YZrRu (space group Pnma), spin-orbit: if heavy | r²SCAN | r2SCAN resistivity of a square wire of width 8 nm at room temperature, including any spin-orbit correction 68.6 micro-ohm cm
Sc7ZrO4 (space group #160) | PBEsol | incompressibility 113 GPa
ordered Hf0.5Zr0.5Cl4 (space group #3) | r2SCAN+rVV10 | shear modulus of elasticity 8 GPa | Young's modulus E 20 GPa
VWReB6 (space group #166) | r2SCAN+rVV10 | average volume per atom 8.6 Å3/atom